Simulation summary

Crystal	Space group	System	Method	Result
Cs2TaOBr3Cl2	Fmm2	-	LDA	calculated band gap E_g 1.83 eV
CsCl-type AuY	-	-	LDA	density of states within about 0.4 eV of the Fermi energy 0.674 states/eV per atom
Sc2NbZn	P4/mmm	-	GGA-PBEsol	softest optical mode frequency at q = 0 (negative if unstable) 118.0 cm-1
Zn3Mg3S2Te3Se	Cm, #8	uniaxially strained by -2% along [010]	GAM	average volume per atom 27.8 Å3/atom
AlB2N3	P3m1, #156	biaxial ε_∥ = -1%, (11-20) plane	GW (G0W0 from r2SCAN)	calculated direct band gap 6.196 eV
AgNiSr2Si6	Amm2, #38	-	MACE-MPA-0 (machine-learned potential)	polycrystalline transverse sound velocity 2.805 km s⁻¹; Debye temperature from elastic wave velocities 352.1 K
HfNb3CN3	I4mm, #107	-	r²SCAN	ΔE_f -1.21 eV atom⁻¹
Fe2LaCaC2	Imma, #74	-	r²SCAN	average volume per atom 16.5 Å3/atom